Calculated properties

compound & space group & functional & result \\
\hline
stannite CuZn2InS4 & I-42m & DFT (r2SCAN) & number of 3d electrons per copper atom in filled states 9.8; normalized first moment of the occupied Cu 3d projected density of states about the VBM -1.30 eV; number of 3d electrons per zinc atom in filled states 10; normalized first moment of the occupied Zn 3d projected density of states about the VBM -7.02 eV; number of 5s electrons per indium atom in filled states 1.0; normalized first moment of the occupied In 5s projected density of states about the VBM -7.33 eV \\
Ag$_6$BaGe$_2$ & P4/mmm, #123 & DFT (r2SCAN) & number of 5p electrons per barium atom in filled states 6.0; barium 5p band centre (filled states only, Fermi level at zero) -13.46 eV; number of 4d electrons per silver atom in filled states 9.9; silver 4d band centre (filled states only, Fermi level at zero) -4.81 eV; number of 4s electrons per germanium atom in filled states 1.6; germanium 4s band centre (filled states only, Fermi level at zero) -8.45 eV \\
RhBa$_6$O$_2$ & P$\bar{1}$, #2 & r2SCAN+rVV10 & number of 5p electrons per barium atom in filled states 5.9; barium 5p band centre (filled states only, Fermi level at zero) -13.96 eV; number of 4d electrons per rhodium atom in filled states 9.1; rhodium 4d band centre (filled states only, Fermi level at zero) -1.77 eV; number of 2p electrons per oxygen atom in filled states 5.3; oxygen 2p band centre (filled states only, Fermi level at zero) -3.54 eV \\
Ag$_6$BaP$_2$ & P4/mmm, #123 & DFT (r2SCAN) & number of 5p electrons per barium atom in filled states 6.0; barium 5p band centre (filled states only, Fermi level at zero) -13.68 eV; number of 4d electrons per silver atom in filled states 9.8; silver 4d band centre (filled states only, Fermi level at zero) -4.79 eV; number of 3p electrons per phosphorus atom in filled states 4.3; phosphorus 3p band centre (filled states only, Fermi level at zero) -2.78 eV \\
In$_5$Y$_3$ & Cmcm, #63 & DFT (r2SCAN) & number of 4d electrons per yttrium atom in filled states 2.1; yttrium 4d band centre (filled states only, Fermi level at zero) -1.81 eV; number of 5s electrons per indium atom in filled states 1.1; indium 5s band centre (filled states only, Fermi level at zero) -5.60 eV; number of 5p electrons per indium atom in filled states 2.1; indium 5p band centre (filled states only, Fermi level at zero) -2.53 eV \\
In$_2$Co$_3$Mg & P4/mmm, #123 & DFT (r2SCAN) & number of 3d electrons per cobalt atom in filled states 7.9; cobalt 3d band centre (filled states only, Fermi level at zero) -1.90 eV; number of 5s electrons per indium atom in filled states 1.1; indium 5s band centre (filled states only, Fermi level at zero) -6.49 eV; number of 5p electrons per indium atom in filled states 2.6; indium 5p band centre (filled states only, Fermi level at zero) -3.77 eV \\
Sr2Mg4InSn3 & P-4m2 & DFT (r2SCAN) & number of 5s electrons per indium atom in filled states 1.5; indium 5s band centre (filled states only, Fermi level at zero) -5.19 eV; number of 5p electrons per indium atom in filled states 2.8; indium 5p band centre (filled states only, Fermi level at zero) -2.16 eV; number of 5s electrons per tin atom in filled states 1.7; tin 5s band centre (filled states only, Fermi level at zero) -7.34 eV \\
AgMg$_7$ & I4/mmm, #139 & DFT (r2SCAN) & number of 4d electrons per silver atom in filled states 9.9; silver 4d band centre (filled states only, Fermi level at zero) -5.27 eV \\
Sn$_4$Mn$_4$La$_3$ & Immm, #71 & DFT (r2SCAN) & number of 5d electrons per lanthanum atom in filled states 2.3; lanthanum 5d band centre (filled states only, Fermi level at zero) -2.22 eV; number of 4f electrons per lanthanum atom in filled states 0.2; lanthanum 4f band centre (filled states only, Fermi level at zero) -1.54 eV; number of 3d electrons per manganese atom in filled states 5.5; manganese 3d band centre (filled states only, Fermi level at zero) -3.40 eV \\
ZrGeF6 & P2/c & r2SCAN+rVV10 & number of 2p electrons per fluorine atom in filled states 5.5; normalized first moment of the occupied F 2p projected density of states about the VBM -3.70 eV \\
SnGa$_3$Mg$_6$ & P2$_1$/c, #14 & DFT (r2SCAN) & number of 5p electrons per tin atom in filled states 3.8; tin 5p band centre (filled states only, Fermi level at zero) -2.83 eV \\
CdFe$_3$C$_4$O$_{12}$ & P1, #1 & r2SCAN+U & number of 2p electrons per oxygen atom in filled states 4.9; normalized first moment of the occupied O 2p projected density of states about the VBM -5.03 eV \\
TaInPdO$_6$ & P4$_2$nm, #102 & DFT (r2SCAN) & number of 4d electrons per palladium atom in filled states 7.8; normalized first moment of the occupied Pd 4d projected density of states about the VBM -3.75 eV; number of 5s electrons per indium atom in filled states 0.5; normalized first moment of the occupied In 5s projected density of states about the VBM -5.43 eV; number of 5p electrons per indium atom in filled states 0.6; normalized first moment of the occupied In 5p projected density of states about the VBM -3.90 eV \\
Sn$_3$Rh$_2$NiSc$_2$La & Amm2, #38 & DFT (r2SCAN) & number of 3d electrons per nickel atom in filled states 8.9; nickel 3d band centre (filled states only, Fermi level at zero) -2.05 eV; number of 4d electrons per rhodium atom in filled states 8.4; rhodium 4d band centre (filled states only, Fermi level at zero) -2.32 eV; number of 5s electrons per tin atom in filled states 1.4; tin 5s band centre (filled states only, Fermi level at zero) -7.78 eV \\
GaMnMoC & P6$_3$mc, #186 & DFT (r2SCAN) & number of 4p electrons per gallium atom in filled states 2.2; gallium 4p band centre (filled states only, Fermi level at zero) -3.89 eV; number of 2p electrons per carbon atom in filled states 3.2; carbon 2p band centre (filled states only, Fermi level at zero) -5.58 eV \\
Rb2KCdF6 & P21/c & DFT (r2SCAN) & number of 4p electrons per rubidium atom in filled states 6.0; rubidium 4p band centre (filled states only, Fermi level at zero) -7.65 eV; number of 3p electrons per potassium atom in filled states 6.0; potassium 3p band centre (filled states only, Fermi level at zero) -9.96 eV; number of 4d electrons per cadmium atom in filled states 9.7; cadmium 4d band centre (filled states only, Fermi level at zero) -5.70 eV \\
Co$_2$CsSbBr$_8$ & R$\bar{3}$, #148 & r2SCAN+U+rVV10 & number of 5p electrons per antimony atom in filled states 2.1; number of 4p electrons per bromine atom in filled states 5.5; normalized first moment of the occupied Br 4p projected density of states about the VBM -1.90 eV \\
Mg$_5$Ca$_2$As$_3$N$_2$ & I4/mmm, #139 & DFT (r2SCAN) & number of 4s electrons per arsenic atom in filled states 1.8; arsenic 4s band centre (filled states only, Fermi level at zero) -9.72 eV; number of 4p electrons per arsenic atom in filled states 4.9; arsenic 4p band centre (filled states only, Fermi level at zero) -1.44 eV; number of 2p electrons per nitrogen atom in filled states 5.0; nitrogen 2p band centre (filled states only, Fermi level at zero) -2.26 eV \\
AgPd$_6$Nb & P4/mmm, #123 & DFT (r2SCAN) & number of 4d electrons per niobium atom in filled states 3.9; niobium 4d band centre (filled states only, Fermi level at zero) -3.22 eV; number of 4d electrons per palladium atom in filled states 9.3; palladium 4d band centre (filled states only, Fermi level at zero) -2.76 eV; number of 4d electrons per silver atom in filled states 9.8; silver 4d band centre (filled states only, Fermi level at zero) -4.17 eV \\
Sn$_7$La$_3$ & Cmmm, #65 & DFT (r2SCAN) & number of 5p electrons per tin atom in filled states 2.5; tin 5p band centre (filled states only, Fermi level at zero) -2.28 eV \\
C18H14ClN3O3 & P-1 & r2SCAN+rVV10 & number of 2p electrons per nitrogen atom in filled states 3.7; normalized first moment of the occupied N 2p projected density of states about the VBM -5.06 eV; number of 3p electrons per chlorine atom in filled states 5.0; normalized first moment of the occupied Cl 3p projected density of states about the VBM -3.63 eV \\
ZrTlRbTe$_3$ & P2$_1$/m, #11 & r2SCAN+rVV10 & number of 4p electrons per rubidium atom in filled states 6.0; normalized first moment of the occupied Rb 4p projected density of states about the VBM -11.73 eV; number of 6s electrons per thallium atom in filled states 1.9; normalized first moment of the occupied Tl 6s projected density of states about the VBM -5.06 eV; number of 6p electrons per thallium atom in filled states 1.1; number of 4d electrons per zirconium atom in filled states 2.7 \\
LiPtAl2 & Fm-3m & DFT (r2SCAN) & number of 5d electrons per platinum atom in filled states 9.0; platinum 5d band centre (filled states only, Fermi level at zero) -4.49 eV; number of 3p electrons per aluminum atom in filled states 2.4; aluminum 3p band centre (filled states only, Fermi level at zero) -3.90 eV \\
K2AuSbBr6 & P1 & r2SCAN+rVV10 & number of 5p electrons per antimony atom in filled states 2.2; number of 4p electrons per bromine atom in filled states 5.5; normalized first moment of the occupied Br 4p projected density of states about the VBM -2.24 eV \\